Simulation summary

compound; space group; case; method; result; measured
F₂InO₄ScSr₂; P2₁/c; -; r2SCAN; formation enthalpy -3.22 eV atom⁻¹; -
AsCs₇Fe₈Ge₁₅O₄₈; P1; -; r2SCAN+U; mass per unit volume 3.83 g/cm3; -
Al₃Ir₄Li; I4/mmm; (001)-oriented surface; r2SCAN+rVV10; surface formation energy 2.74 J m⁻²; -
Ir₂TaTi; P4/mmm; (111)-oriented surface; r2SCAN; vacuum work function 4.40 eV; -
Na4Mg3CdH12; P-1; -; r2SCAN; magnetization M 0.00 μB/atom; -
zincblende GeSn; -; -; r2SCAN+rVV10; V/N 28.4 Å³/atom; -
Bi₄Mn₂Ni₃; P4₂/m; -; r2SCAN; "maximum magnetic moment on an individual atom 3.84 Bohr magnetons; saturation magnetic polarisation Js 0.53 T; abs(P(EF)) 34 %; energy gain of the FM state over the most stable alternative spin configuration 16 meV per magnetic atom"; -
Rb2PdBi; Cmcm; -; a learned potential, on a structure that the potential relaxed and DFT didn't; "equilibrium volume V0 from ML force field relaxation only (no DFT relaxation) 35.24 Å³/atom; MLIP formation energy (MLIP-relaxed structure, no DFT relaxation) -0.292 eV atom⁻¹; ML-potential decomposition energy (negative if stable, structure relaxed by the potential and not by DFT) 77 meV per atom"; -
Ba₂InO₃Y; P4/nmm; -; r2SCAN; magnetization M 0.00 μB/atom; -
lithium gallium disulfide (LiGaS₂); P4̄m2; -; r2SCAN+rVV10; "mass per unit volume 3.00 g/cm3; E_hull (compound itself excluded from the hull) 18 meV per atom; energy of cohesion 3.87 eV atom⁻¹"; LiGaS2 (Pna21): density 2.94 g/cm³ (calculated X-ray density)
CrFe₃O₁₆V₄; C2; -; r2SCAN+U; "mass per unit volume 3.90 g/cm3; E_hull (compound itself excluded from the hull) 13 meV per atom"; -
Cs3CaH5; Immm; -; r2SCAN+rVV10; "mass per unit volume 3.32 g/cm3; E_hull (compound itself excluded from the hull) 17 meV per atom; energy of cohesion 2.22 eV atom⁻¹"; -
AlMg₉; P6̄m2; element: Al; r2SCAN; "surface energy of the most stable facet and termination 0.61 J m⁻²; work function ϕ of the energetically favoured termination of the easiest-to-form crystal face 3.82 eV; exposed Al fraction on the most stable surface (top view) 0.00 %"; -
O₁₅Sr₅Ta₄; P3̄m1; -; r2SCAN; high-frequency dielectric constant ε∞ (r2SCAN) 4.22; -
Cs2ZnSnS4; Fddd; -; r2SCAN+rVV10; bulk elastic modulus 17 GPa; -
Cs2TiW3O12; R3m; (11-20) surface; r2SCAN; ionisation energy 7.56 eV; -